{"formula": "cubic BaSrMnWO₆", "sg": "F4̄3m", "case": "at 16 GPa", "xc": "PBEsol+U", "remark": "doubtful: the k-mesh, or the interpolation on it, may be too coarse", "magnetic moment [Bohr magnetons per atom]": 0.38}
{"formula": "cubic Rb₂LiMoF₆", "sg": "Fm3̄m", "xc": "HSE06@PBE", "magnetic moment [Bohr magnetons per atom]": 0.30}
{"formula": "Pb2CoCdO4", "sg": "P4/mmm", "xc": "DFT (PBE)", "magnetic moment [Bohr magnetons per atom]": 0.23}
{"formula": "ScNi5", "sg": "P6/mmm", "case": "-2.4% uniaxial strain along [0001]", "xc": "DFT (PBEsol)", "magnetic moment [Bohr magnetons per atom]": 0.26}